{"formula": "cubic gallium monophosphide", "case": "migration of the gold interstitial, path: the lowest for long-range travel, charge -1", "xc": "HSE06", "remark": "a rival form or path lies close; not checked against measurements", "ΔP_min, lowest principal value of the transition-state elastic dipole tensor less the orientational average of the ground-state one (P > 0 for expansion) [eV]": -7.3, "second-largest eigenvalue of the migration dipole tensor P_sad − ⟨Pgs⟩, ground state averaged over its orientations, positive sign for dilation [eV]": -2.8, "highest principal value of the activation elastic dipole tensor (saddle point minus orientation-averaged ground state, positive for expansion) [eV]": 6.7}
{"formula": "zinc-blende ZnS", "case": "migration of the Si(Zn)–V(Zn) pair, path: the lowest for long-range travel, charge 0", "xc": "HSE06", "remark": "not checked against measurements", "ΔP_min, lowest principal value of the transition-state elastic dipole tensor less the orientational average of the ground-state one (P > 0 for expansion) [eV]": -8.3, "second-largest eigenvalue of the migration dipole tensor P_sad − ⟨Pgs⟩, ground state averaged over its orientations, positive sign for dilation [eV]": -5.9, "highest principal value of the activation elastic dipole tensor (saddle point minus orientation-averaged ground state, positive for expansion) [eV]": 1.4}
{"formula": "zircon (ZrSiO4)", "case": "migration of the bromine interstitial, path: the lowest for long-range travel along one line, charge +1", "xc": "PBEsol", "remark": "a rival form or path lies close; not checked against measurements", "ΔP_min, lowest principal value of the transition-state elastic dipole tensor less the orientational average of the ground-state one (P > 0 for expansion) [eV]": -6.1, "second-largest eigenvalue of the migration dipole tensor P_sad − ⟨Pgs⟩, ground state averaged over its orientations, positive sign for dilation [eV]": 0.1, "highest principal value of the activation elastic dipole tensor (saddle point minus orientation-averaged ground state, positive for expansion) [eV]": 17.9}
{"formula": "zircon-type hafnium(IV) silicate", "case": "migration of the beryllium interstitial, path: the lowest for long-range travel along one line, charge +2", "xc": "PBEsol", "remark": "not checked against measurements", "ΔP_min, lowest principal value of the transition-state elastic dipole tensor less the orientational average of the ground-state one (P > 0 for expansion) [eV]": -2.4, "second-largest eigenvalue of the migration dipole tensor P_sad − ⟨Pgs⟩, ground state averaged over its orientations, positive sign for dilation [eV]": 0.3, "highest principal value of the activation elastic dipole tensor (saddle point minus orientation-averaged ground state, positive for expansion) [eV]": 3.6}
{"formula": "calcium difluoride", "sg": "Fm-3m", "case": "migration of the hafnium interstitial, path: the lowest for long-range travel, charge +2", "xc": "r2SCAN", "remark": "a rival form or path lies close; the supercell may bias an open shell's anisotropy; not checked against measurements", "ΔP_min, lowest principal value of the transition-state elastic dipole tensor less the orientational average of the ground-state one (P > 0 for expansion) [eV]": -1.4, "second-largest eigenvalue of the migration dipole tensor P_sad − ⟨Pgs⟩, ground state averaged over its orientations, positive sign for dilation [eV]": 8.0, "highest principal value of the activation elastic dipole tensor (saddle point minus orientation-averaged ground state, positive for expansion) [eV]": 12.1}
{"formula": "anatase (titanium(IV) oxide)", "case": "migration of the nickel interstitial, path: the lowest for long-range travel, charge +2", "xc": "r2SCAN", "remark": "a rival form or path lies close; the supercell may bias an open shell's anisotropy; not checked against measurements", "ΔP_min, lowest principal value of the transition-state elastic dipole tensor less the orientational average of the ground-state one (P > 0 for expansion) [eV]": -6.2, "second-largest eigenvalue of the migration dipole tensor P_sad − ⟨Pgs⟩, ground state averaged over its orientations, positive sign for dilation [eV]": 2.3, "highest principal value of the activation elastic dipole tensor (saddle point minus orientation-averaged ground state, positive for expansion) [eV]": 5.6}
{"formula": "θ-Al2O3", "sg": "C2/m", "case": "Pt migration by the interstitial mechanism, path: the lowest for long-range travel along one line, charge +2", "xc": "r2SCAN", "remark": "a rival form or path lies close; not checked against measurements", "ΔP_min, lowest principal value of the transition-state elastic dipole tensor less the orientational average of the ground-state one (P > 0 for expansion) [eV]": -20.7, "second-largest eigenvalue of the migration dipole tensor P_sad − ⟨Pgs⟩, ground state averaged over its orientations, positive sign for dilation [eV]": -6.1, "highest principal value of the activation elastic dipole tensor (saddle point minus orientation-averaged ground state, positive for expansion) [eV]": 14.2}
{"formula": "cubic boron nitride", "case": "migration of the antimony interstitial, path: the lowest for long-range travel, charge -1", "xc": "r2SCAN", "remark": "a rival form or path lies close; not checked against measurements", "ΔP_min, lowest principal value of the transition-state elastic dipole tensor less the orientational average of the ground-state one (P > 0 for expansion) [eV]": -11.2, "second-largest eigenvalue of the migration dipole tensor P_sad − ⟨Pgs⟩, ground state averaged over its orientations, positive sign for dilation [eV]": 16.6, "highest principal value of the activation elastic dipole tensor (saddle point minus orientation-averaged ground state, positive for expansion) [eV]": 36.3}
{"formula": "rhombohedral lanthanum aluminium oxide", "case": "migration of the potassium interstitial, path: the lowest for long-range travel, charge +1", "xc": "HSE06", "remark": "rough, as the host's stress is far from linear; a rival form or path lies close; not checked against measurements", "ΔP_min, lowest principal value of the transition-state elastic dipole tensor less the orientational average of the ground-state one (P > 0 for expansion) [eV]": -7.1, "second-largest eigenvalue of the migration dipole tensor P_sad − ⟨Pgs⟩, ground state averaged over its orientations, positive sign for dilation [eV]": 4.3, "highest principal value of the activation elastic dipole tensor (saddle point minus orientation-averaged ground state, positive for expansion) [eV]": 21.5}
{"formula": "CuAu-I ordered In0.5Ga0.5As", "sg": "P-4m2", "case": "migration of the platinum interstitial, an ordered alloy, path: the lowest for long-range travel, charge 0", "xc": "HSE06", "remark": "a rival form or path lies close; not checked against measurements", "ΔP_min, lowest principal value of the transition-state elastic dipole tensor less the orientational average of the ground-state one (P > 0 for expansion) [eV]": -4.1, "second-largest eigenvalue of the migration dipole tensor P_sad − ⟨Pgs⟩, ground state averaged over its orientations, positive sign for dilation [eV]": -0.4, "highest principal value of the activation elastic dipole tensor (saddle point minus orientation-averaged ground state, positive for expansion) [eV]": 2.8}
{"formula": "monoclinic ZrO2", "sg": "P21/c", "case": "Mn migration by the interstitial mechanism, path: the lowest for long-range travel along one line, charge +2", "xc": "PBEsol", "remark": "a change of spin could lower the barrier; a rival form or path lies close; the supercell may bias an open shell's anisotropy; not checked against measurements", "ΔP_min, lowest principal value of the transition-state elastic dipole tensor less the orientational average of the ground-state one (P > 0 for expansion) [eV]": 1.8, "second-largest eigenvalue of the migration dipole tensor P_sad − ⟨Pgs⟩, ground state averaged over its orientations, positive sign for dilation [eV]": 3.9, "highest principal value of the activation elastic dipole tensor (saddle point minus orientation-averaged ground state, positive for expansion) [eV]": 11.2}
{"formula": "rutile GeO2", "sg": "P42/mnm", "case": "Ta migration by the vacancy mechanism, path: the lowest for long-range travel along one line, on Ge's site, paired with a vacancy of Ge, charge -3", "xc": "PBEsol", "remark": "not checked against measurements", "ΔP_min, lowest principal value of the transition-state elastic dipole tensor less the orientational average of the ground-state one (P > 0 for expansion) [eV]": 1.9, "second-largest eigenvalue of the migration dipole tensor P_sad − ⟨Pgs⟩, ground state averaged over its orientations, positive sign for dilation [eV]": 13.3, "highest principal value of the activation elastic dipole tensor (saddle point minus orientation-averaged ground state, positive for expansion) [eV]": 15.1}
{"formula": "C-type scandium sesquioxide", "case": "migration of the Sn(Sc)–V(Sc) pair, path: the lowest for long-range travel, charge -2", "xc": "HSE06", "remark": "a rival form or path lies close; not checked against measurements", "ΔP_min, lowest principal value of the transition-state elastic dipole tensor less the orientational average of the ground-state one (P > 0 for expansion) [eV]": -8.3, "second-largest eigenvalue of the migration dipole tensor P_sad − ⟨Pgs⟩, ground state averaged over its orientations, positive sign for dilation [eV]": 2.1, "highest principal value of the activation elastic dipole tensor (saddle point minus orientation-averaged ground state, positive for expansion) [eV]": 15.5}
{"formula": "C-type yttrium sesquioxide", "case": "migration of the Be(Y)–V(Y) pair, path: the lowest for long-range travel, charge -4", "xc": "r2SCAN", "remark": "the pair may not be bound; a rival form or path lies close; not checked against measurements", "ΔP_min, lowest principal value of the transition-state elastic dipole tensor less the orientational average of the ground-state one (P > 0 for expansion) [eV]": -4.4, "second-largest eigenvalue of the migration dipole tensor P_sad − ⟨Pgs⟩, ground state averaged over its orientations, positive sign for dilation [eV]": 1.1, "highest principal value of the activation elastic dipole tensor (saddle point minus orientation-averaged ground state, positive for expansion) [eV]": 10.3}
{"formula": "Pt", "sg": "Fm-3m", "case": "Zn migration by the vacancy mechanism, path: the lowest for long-range travel, on Pt's site, paired with a vacancy of Pt", "xc": "PBEsol", "remark": "a rival form or path lies close; this method missed its lab check", "ΔP_min, lowest principal value of the transition-state elastic dipole tensor less the orientational average of the ground-state one (P > 0 for expansion) [eV]": 0.5, "second-largest eigenvalue of the migration dipole tensor P_sad − ⟨Pgs⟩, ground state averaged over its orientations, positive sign for dilation [eV]": 3.5, "highest principal value of the activation elastic dipole tensor (saddle point minus orientation-averaged ground state, positive for expansion) [eV]": 12.1}
{"formula": "beta-Ga2O3", "sg": "C2/m", "case": "S migration by the vacancy mechanism, path: the lowest for long-range travel along one line, on O's site, paired with a vacancy of O, charge 0", "xc": "r2SCAN", "remark": "a rival form or path lies close; a doubtful electronic state; not checked against measurements", "ΔP_min, lowest principal value of the transition-state elastic dipole tensor less the orientational average of the ground-state one (P > 0 for expansion) [eV]": 0.4, "second-largest eigenvalue of the migration dipole tensor P_sad − ⟨Pgs⟩, ground state averaged over its orientations, positive sign for dilation [eV]": 5.5, "highest principal value of the activation elastic dipole tensor (saddle point minus orientation-averaged ground state, positive for expansion) [eV]": 14.3}